Simulation summary

Compound & System & Theory & Remark & Result \\
\hline
surface reaction NH$_{3}$(ads) → NH$_{2}$(ads) + H(ads) on Cp-covered Rh(111) (1.3 Cp nm⁻²) & surface cell area 1.57 nm² & harmonic transition-state theory on optB88-vdW//rev-vdW-DF2 & the same calculation in rev-vdW-DF2 missed its lab check on clean surfaces' barriers & log10 k$_{fwd}$ (s⁻¹) at 200 °C 0.8; log10 k$_{fwd}$ (s⁻¹) at 300 °C 2.9; log10 k$_{fwd}$ (s⁻¹) at 400 °C 4.4; log10 of the reverse reaction rate per site in s⁻¹ at unit coverages and 300 °C 3.7; log10(s$_{r}$) at 300 °C, with s$_{r}$ the reactive sticking coefficient without blocking by the layer -4.6 \\
cyclo[C(CCH)CHCHCHCHCH]* + O* → cyclo[C(CCH)CCHCHCHCH]* + OH* on Mo(110) & - & harmonic transition-state theory on r²SCAN+rVV10//rev-vdW-DF2 & the same calculation in rev-vdW-DF2 missed its lab check on barriers & log10(k$_{f}$/s⁻¹) at 200 °C, per site at unit coverages -5.4; log10(k$_{f}$/s⁻¹) at 300 °C, per site at unit coverages -2.2; log10(k$_{f}$/s⁻¹) at 400 °C, per site at unit coverages 0.1; log10 of the reverse reaction rate per site in s⁻¹ at unit coverages and 300 °C 9.2 \\
the reaction cyclo[C(C(CH3)2)CHCHC(CH3)CHCH]* + O* → cyclo[C(C(CH2)(CH3))CHCHC(CH3)CHCH]* + OH* on Ru(10-11) & - & harmonic transition-state theory on r²SCAN+rVV10//rev-vdW-DF2 & the same calculation in rev-vdW-DF2 missed its lab check on barriers & log10(k$_{f}$/s⁻¹) at 200 °C, per site at unit coverages 1.4; log10(k$_{f}$/s⁻¹) at 300 °C, per site at unit coverages 3.4; log10(k$_{f}$/s⁻¹) at 400 °C, per site at unit coverages 4.7; log10 of the reverse reaction rate per site in s⁻¹ at unit coverages and 300 °C 1.9 \\
elementary step Al(CH$_{3}$)$_{2}$Cl* + TiF$_{4}$* → Al(CH$_{3}$)$_{2}$ClF* + TiF$_{3}$* on the Al-terminated (110) surface of γ-TiAl & - & harmonic transition-state theory on RPBE//rev-vdW-DF2 & a much lower path may exist & log10(k$_{f}$/s⁻¹) at 200 °C, per site at unit coverages -1.7; log10(k$_{f}$/s⁻¹) at 300 °C, per site at unit coverages 1.1; log10(k$_{f}$/s⁻¹) at 400 °C, per site at unit coverages 3.1 \\
the reaction W(OH)Cl4* → WCl4* + OH* on W(110) & - & harmonic transition-state theory on r²SCAN+rVV10//rev-vdW-DF2 & the same calculation in rev-vdW-DF2 missed its lab check on barriers & log10 k$_{fwd}$ (s⁻¹) at 200 °C 11.7; log10 k$_{fwd}$ (s⁻¹) at 300 °C 12.0; log10 k$_{fwd}$ (s⁻¹) at 400 °C 12.1; log10 of the reverse reaction rate per site in s⁻¹ at unit coverages and 300 °C 5.8 \\
SiBr$_{4}$_ads → SiBr$_{3}$_ads + Br_ads on silicon-terminated Mo$_{3}$Si(110) & - & harmonic transition-state theory on r²SCAN+rVV10//rev-vdW-DF2 & the same calculation in rev-vdW-DF2 missed its lab check on barriers; DFT didn't follow the whole path & log10 k$_{fwd}$ (s⁻¹) at 200 °C 10.5; log10 k$_{fwd}$ (s⁻¹) at 300 °C 10.9; log10 k$_{fwd}$ (s⁻¹) at 400 °C 11.1; log10 of the reverse reaction rate per site in s⁻¹ at unit coverages and 300 °C -2.4; log10 of the reactive sticking probability at 300 °C -0.4 \\
reaction ZrI3* → ZrI2* + I* on Si-terminated ZrSi2(021) (axes c < a < b) & - & harmonic transition-state theory on RPBE//rev-vdW-DF2 & - & log10 k$_{fwd}$ (s⁻¹) at 200 °C 7.6; log10 k$_{fwd}$ (s⁻¹) at 300 °C 8.4; log10 k$_{fwd}$ (s⁻¹) at 400 °C 9.0; log10 of the reverse reaction rate per site in s⁻¹ at unit coverages and 300 °C 6.4 \\
*SiI$_{3}$N(C(CH$_{3}$)(NCH$_{3}$))(CH$_{3}$) → *SiI$_{2}$N(C(CH$_{3}$)(NCH$_{3}$))(CH$_{3}$) + *I on CoSi(100) (Co/Si-term.) & - & harmonic transition-state theory on r²SCAN+rVV10//rev-vdW-DF2 & the same calculation in rev-vdW-DF2 missed its lab check on barriers; a lower, chelated state may have been missed; the saddle is mainly another motion than the bond's breaking; the slab's lower magnetic state isn't used & log10 k$_{fwd}$ (s⁻¹) at 200 °C 11.2; log10 k$_{fwd}$ (s⁻¹) at 300 °C 11.6; log10 k$_{fwd}$ (s⁻¹) at 400 °C 11.9 \\
SiCl$_{2}$N(CH$_{3}$)$_{2}$* → SiClN(CH$_{3}$)$_{2}$* + Cl* on Ni/Si-terminated NiSi(111) & - & harmonic transition-state theory on r²SCAN+rVV10//rev-vdW-DF2 & the same calculation in rev-vdW-DF2 missed its lab check on barriers & log10 k$_{fwd}$ (s⁻¹) at 200 °C 3.3; log10 k$_{fwd}$ (s⁻¹) at 300 °C 4.9; log10 k$_{fwd}$ (s⁻¹) at 400 °C 6.0 \\
decomposition of surface-bound Ti(C$_{2}$H$_{5}$)(CH$_{3}$)Cl$_{2}$ to surface-bound Ti(CH$_{3}$)Cl$_{2}$ and C$_{2}$H$_{5}$ on aluminum-terminated Al$_{3}$Ti(110) & - & harmonic transition-state theory on rev-vdW-DF2 & this method missed its lab check on barriers & log10 k$_{fwd}$ (s⁻¹) at 200 °C 8.0; log10 k$_{fwd}$ (s⁻¹) at 300 °C 9.1; log10 k$_{fwd}$ (s⁻¹) at 400 °C 9.9; log10 of the reverse reaction rate per site in s⁻¹ at unit coverages and 300 °C 10.0 \\
the reaction cyclo[C(CH2CH3)CH2CH2CH2CH2]* → cyclo[C(CH2CH3)CH2CH2CH2CH]* + H* on Ir(211) & - & harmonic transition-state theory on rev-vdW-DF2 & this method missed its lab check on barriers & log10 k$_{fwd}$ (s⁻¹) at 200 °C 13.0; log10 k$_{fwd}$ (s⁻¹) at 300 °C 13.1; log10 k$_{fwd}$ (s⁻¹) at 400 °C 13.1; log10 of the reverse reaction rate per site in s⁻¹ at unit coverages and 300 °C 3.2 \\
*TiI → *Ti + *I on TiSi$_{2}$(021) (C49 phase, Si-terminated, a < c < b) & - & harmonic transition-state theory on optB88-vdW//rev-vdW-DF2 & the same calculation in rev-vdW-DF2 missed its lab check on barriers; the surface itself rearranges & log10 k$_{fwd}$ (s⁻¹) at 200 °C 3.8; log10 k$_{fwd}$ (s⁻¹) at 300 °C 5.3; log10 k$_{fwd}$ (s⁻¹) at 400 °C 6.3; log10 of the reverse reaction rate per site in s⁻¹ at unit coverages and 300 °C 10.5 \\
the reaction Ti(HI)NI2* → TiNI2* + HI* on N/Ti-terminated TiN(100) & - & harmonic transition-state theory on r²SCAN+rVV10//rev-vdW-DF2 & the same calculation in rev-vdW-DF2 missed its lab check on barriers; a bond is so stretched that an adsorbate may be little more than its pieces & log10 k$_{fwd}$ (s⁻¹) at 200 °C 10.1; log10 k$_{fwd}$ (s⁻¹) at 300 °C 10.5; log10 k$_{fwd}$ (s⁻¹) at 400 °C 10.8 \\
formation of MoI* and HI* from MoI$_{2}$* and H* on Si-terminated MoSi$_{2}$(10-11) (hexagonal phase) & - & harmonic transition-state theory on optB88-vdW//rev-vdW-DF2 & the same calculation in rev-vdW-DF2 missed its lab check on barriers; the saddle is only one stage's, and another may be higher; DFT didn't follow the whole path & log10(k$_{f}$/s⁻¹) at 200 °C, per site at unit coverages -2.7; log10(k$_{f}$/s⁻¹) at 300 °C, per site at unit coverages 0.1; log10(k$_{f}$/s⁻¹) at 400 °C, per site at unit coverages 2.0; log10 of the reverse reaction rate per site in s⁻¹ at unit coverages and 300 °C 11.2 \\
SiH$_{2}$Br* → SiHBr* + H* on Si-terminated TiSi(210) (b < c < a) & - & harmonic transition-state theory on rev-vdW-DF2 & this method missed its lab check on barriers & log10 k$_{fwd}$ (s⁻¹) at 200 °C 9.8; log10 k$_{fwd}$ (s⁻¹) at 300 °C 10.4; log10 k$_{fwd}$ (s⁻¹) at 400 °C 10.8; log10 of the reverse reaction rate per site in s⁻¹ at unit coverages and 300 °C 10.8 \\
reaction Cu(dmap)2* + H* → Cu(dmap)* + Hdmap* on Cu(111) & Hdmap: 1-dimethylamino-2-propanol, dmap: 1-dimethylamino-2-propoxide & harmonic transition-state theory on RPBE//rev-vdW-DF2 & the saddle is only one stage's, and another may be higher; DFT didn't follow the whole path & log10(k$_{f}$/s⁻¹) at 200 °C, per site at unit coverages 4.8; log10(k$_{f}$/s⁻¹) at 300 °C, per site at unit coverages 6.3; log10(k$_{f}$/s⁻¹) at 400 °C, per site at unit coverages 7.4; log10 of the reverse reaction rate per site in s⁻¹ at unit coverages and 300 °C 4.3 \\
the reaction Mo(NH)F6* → Mo(HF)NF5* on Mo/N-terminated β-Mo2N(001) & - & harmonic transition-state theory on rev-vdW-DF2 & this method missed its lab check on barriers; a reactant or product has no intact minimum; further bonds break past the saddle & log10 k$_{fwd}$ (s⁻¹) at 200 °C 5.4; log10 k$_{fwd}$ (s⁻¹) at 300 °C 6.8; log10 k$_{fwd}$ (s⁻¹) at 400 °C 7.7 \\
SiCl$_{3}$N(C(CH$_{3}$)(NCH$_{3}$))(CH$_{3}$)_ad → Me-amd_ad + SiCl$_{3}$_ad at the Si-terminated (011) surface of MnP-structured RhSi (b < a < c) & Me-amd: N,N'-dimethylacetamidinate & harmonic transition-state theory on r²SCAN+rVV10//rev-vdW-DF2 & the same calculation in rev-vdW-DF2 missed its lab check on barriers; a lower, chelated state may have been missed; a lower path, on which other bonds change too, may exist; only an estimate, as no saddle converged & log10 k$_{fwd}$ (s⁻¹) at 200 °C -2.1; log10 k$_{fwd}$ (s⁻¹) at 300 °C 0.8; log10 k$_{fwd}$ (s⁻¹) at 400 °C 2.8 \\
dissociation of adsorbed COH into adsorbed CO and an adsorbed H atom on Ni-terminated δ-Ni$_{2}$Si(100) (axes b < a < c) & - & harmonic transition-state theory on rev-vdW-DF2 & this method missed its lab check on barriers & log10 k$_{fwd}$ (s⁻¹) at 200 °C 9.4; log10 k$_{fwd}$ (s⁻¹) at 300 °C 10.0; log10 k$_{fwd}$ (s⁻¹) at 400 °C 10.5; log10 of the reverse reaction rate per site in s⁻¹ at unit coverages and 300 °C -5.4 \\
AlHF_ads → AlF_ads + H_ads on aluminum-terminated RuAl(100) & - & harmonic transition-state theory on RPBE//rev-vdW-DF2 & - & log10 k$_{fwd}$ (s⁻¹) at 200 °C 4.9; log10 k$_{fwd}$ (s⁻¹) at 300 °C 6.3; log10 k$_{fwd}$ (s⁻¹) at 400 °C 7.3; log10 of the reverse reaction rate per site in s⁻¹ at unit coverages and 300 °C 10.1 \\
splitting of chemisorbed SiHBr into adsorbed SiH and a bromine adatom on Si-terminated WSi$_{2}$(112) with the tetragonal structure & - & harmonic transition-state theory on RPBE//rev-vdW-DF2 & the surface itself rearranges & log10 k$_{fwd}$ (s⁻¹) at 200 °C 10.7; log10 k$_{fwd}$ (s⁻¹) at 300 °C 11.0; log10 k$_{fwd}$ (s⁻¹) at 400 °C 11.2 \\
reaction Si(CH3)(OCH(CH2N(CH3)2)(CH3))* → SiOCH(CH2N(CH3)2)(CH3)* + CH3* on Ni(111) & - & harmonic transition-state theory on r²SCAN+rVV10//rev-vdW-DF2 & the same calculation in rev-vdW-DF2 missed its lab check on barriers & log10 k$_{fwd}$ (s⁻¹) at 200 °C 1.5; log10 k$_{fwd}$ (s⁻¹) at 300 °C 3.5; log10 k$_{fwd}$ (s⁻¹) at 400 °C 4.9; log10 of the reverse reaction rate per site in s⁻¹ at unit coverages and 300 °C 5.4 \\
I loss from Ta(NH$_{3}$)I$_{3}$* to give Ta(NH$_{3}$)I$_{2}$* and I* on the N-terminated (10-11) facet of epsilon-TaN & - & harmonic transition-state theory on rev-vdW-DF2 & this method missed its lab check on barriers; the saddle has no imaginary mode on a rigid slab & log10 k$_{fwd}$ (s⁻¹) at 200 °C 11.9; log10 k$_{fwd}$ (s⁻¹) at 300 °C 11.9; log10 k$_{fwd}$ (s⁻¹) at 400 °C 12.0; log10 of the reverse reaction rate per site in s⁻¹ at unit coverages and 300 °C 5.2 \\
reaction Ru(chd)* → Ru* + chd* on Ru/Si-terminated CsCl-type RuSi(110) & chd: 1,3-cyclohexadiene & harmonic transition-state theory on r²SCAN+rVV10//rev-vdW-DF2 & the same calculation in rev-vdW-DF2 missed its lab check on barriers; only an estimate, as no saddle converged & log10 k$_{fwd}$ (s⁻¹) at 200 °C -8.7; log10 k$_{fwd}$ (s⁻¹) at 300 °C -5.0; log10 k$_{fwd}$ (s⁻¹) at 400 °C -2.4; log10 of the reverse reaction rate per site in s⁻¹ at unit coverages and 300 °C 3.9 \\
CH$_{3}$CC* → CH$_{2}$CC* + H* on Al/Co-terminated CoAl(110) & - & harmonic transition-state theory on rev-vdW-DF2 & this method missed its lab check on barriers & log10 k$_{fwd}$ (s⁻¹) at 200 °C 3.4; log10 k$_{fwd}$ (s⁻¹) at 300 °C 4.9; log10 k$_{fwd}$ (s⁻¹) at 400 °C 6.0; log10 of the reverse reaction rate per site in s⁻¹ at unit coverages and 300 °C 4.8 \\
C5H6(a) → C5H5(a) + H(a) on RhAl(110) (Al/Rh-terminated) & - & harmonic transition-state theory on optB88-vdW//rev-vdW-DF2 & the same calculation in rev-vdW-DF2 missed its lab check on barriers & log10 k$_{fwd}$ (s⁻¹) at 200 °C 4.6; log10 k$_{fwd}$ (s⁻¹) at 300 °C 6.1; log10 k$_{fwd}$ (s⁻¹) at 400 °C 7.2; log10 of the reverse reaction rate per site in s⁻¹ at unit coverages and 300 °C 4.3; log10 of the reactive sticking probability at 300 °C -0.1 \\
the reaction CH3N(C)CH2CH2NCH* → CH3N(C)CH2CH2N* + CH* on Al/Ni-terminated NiAl(110) & - & harmonic transition-state theory on optB88-vdW//rev-vdW-DF2 & the same calculation in rev-vdW-DF2 missed its lab check on barriers & log10 k$_{fwd}$ (s⁻¹) at 200 °C 3.2; log10 k$_{fwd}$ (s⁻¹) at 300 °C 5.0; log10 k$_{fwd}$ (s⁻¹) at 400 °C 6.2; log10 of the reverse reaction rate per site in s⁻¹ at unit coverages and 300 °C 1.5 \\
reaction Hf(HI)N* → HfN* + HI* on Hf/N-terminated HfN(100) & - & harmonic transition-state theory on rev-vdW-DF2 & this method missed its lab check on barriers; the program warned about an electronic state; freeing the products takes more than this barrier; the saddle is mainly another motion than the bond's breaking; a reactant or product has no intact minimum & log10 k$_{fwd}$ (s⁻¹) at 200 °C 9.3; log10 k$_{fwd}$ (s⁻¹) at 300 °C 9.9; log10 k$_{fwd}$ (s⁻¹) at 400 °C 10.2 \\
the reaction Al(CH3)Cl2* → AlCl2* + CH3* on Al-terminated θ-CuAl2(001) & - & harmonic transition-state theory on r²SCAN+rVV10//rev-vdW-DF2 & the same calculation in rev-vdW-DF2 missed its lab check on barriers & log10 k$_{fwd}$ (s⁻¹) at 200 °C 6.3; log10 k$_{fwd}$ (s⁻¹) at 300 °C 7.4; log10 k$_{fwd}$ (s⁻¹) at 400 °C 8.1; log10 of the reverse reaction rate per site in s⁻¹ at unit coverages and 300 °C 8.7; log10 of the reactive sticking probability at 300 °C 0.0 \\
bond cleavage in adsorbed SiI$_{3}$N(C(CH$_{3}$)(NCH(CH$_{3}$)$_{2}$))(CH(CH$_{3}$)$_{2}$) yielding the adsorbates iPr-amd and SiI$_{3}$ on silicon-terminated NiSi$_{2}$(111) & iPr-amd: N,N'-diisopropylacetamidinate & harmonic transition-state theory on optB88-vdW//rev-vdW-DF2 & the same calculation in rev-vdW-DF2 missed its lab check on barriers; a lower, chelated state may have been missed & log10 k$_{fwd}$ (s⁻¹) at 200 °C -4.2; log10 k$_{fwd}$ (s⁻¹) at 300 °C -1.3; log10 k$_{fwd}$ (s⁻¹) at 400 °C 0.7 \\